Calculated properties

Calculations on the Y interstitial (Yᵢ) in diamond cubic Si (Fd-3m) (charge 0, spin 3/2, about Td symmetry, nucleus: Si with 4 Si at 2.33 to 2.35 Å, 4.56 Å from the atom with the most spin, mean of 12 alike) with HSE06 (remark: the ground state is unsure; probably depends on the cell's size) yield a net spin on the atom (in its Voronoi cell) of 0.018 electrons, a net s spin on the atom (in its PAW sphere) of 0.002 electrons, a net p spin on the atom (in its PAW sphere) of -0.002 electrons and a net d spin on the atom (in its PAW sphere) of 0.003 electrons.
With DD-PBE0 on HSE06 geometries, we obtain for the O-P pair (O_C–P_Si) in 4H-SiC (4H polytype, charge +2, spin 1/2, on the hexagonal site of C and the quasi-cubic site of Si, about Cs symmetry, nucleus: Si with 4 C at 1.87 to 1.92 Å, 3.09 Å from the atom with the most spin, mean of 2 alike) a net spin on the atom (in its Voronoi cell) of 0.007 electrons.